Calculated properties

compound & space group & case & method & remark & result \\
\hline
trigonal Sn3In3Au4 & P3m1, No. 156 & - & PET-OMat-S (machine-learned potential) & without LO-TO splitting & ω_max(Γ) 129 1/cm \\
Al2SSe2 & I41md & -3.6% uniaxial strain along [110], other dimensions held & DFT (PBEsol) & - & electron effective mass m* 0.39 mₑ \\
orthorhombic LiLaCaSSe2 & Cmcm, No. 63 & - & PET-MAD-S 1.6 (machine-learned potential) & - & Voigt–Reuss–Hill shear modulus 19.80 GPa; Young's modulus E in the Hill approximation 52.02 GPa; Voigt-Reuss-Hill Poisson ratio ν_VRH 0.314; longitudinal acoustic velocity (polycrystalline average) 4.167 km s⁻¹; transverse wave speed cT in a polycrystalline solid 2.170 km s⁻¹; Debye temperature (elastic) 248.1 K \\
trigonal Zn2CdCuO4 & P3m1, No. 156 & - & DFT (PBEsol) & - & net magnetization 0.03 μ_B/atom \\
hexagonal Hf5Ge3 & P6_3/mcm, No. 193 & at 16 GPa & DFT (PBEsol) & - & average volume per atom 16.9 Å^3/atom \\
ZrVW & Imma & +2.4% uniaxial strain along [001] & DFT (PBEsol) & - & average volume per atom 17.2 Å^3/atom \\
tetragonal NiMoTi2 & P4/mmm, No. 123 & on the lattice of Ti2MoPd & EAM (force field) & - & B0 108 GPa \\
orthorhombic ordered K0.5Na2.5As & Immm, No. 71 & - & DFT (PBEsol) & - & mass density 2.074 g/cm³; mean nearest-neighbor separation 2.993 Å; cell parameter a 4.917 Å; cell parameter along the b axis 8.972 Å; c-axis lattice parameter 11.03 Å; average distance from the K site to its 8 nearest neighbors 3.688 Å \\